Calculations on Ti2FeB6 (R-3m) with r2SCAN yield an average volume per atom of 8 Å³ per atom.

Calculations on Al6WO12 (R-3) with PBEsol yield an elastic tensor component C33 of 360.4 GPa, an elastic tensor component C44 of 145.2 GPa, a Poisson's ratio (Voigt–Reuss–Hill average) of 0.279, a longitudinal wave velocity of the polycrystalline aggregate of 8.635 km s⁻¹, a vt (polycrystal) of 4.779 km s⁻¹ and an elastic Debye temperature θD of 759.5 K.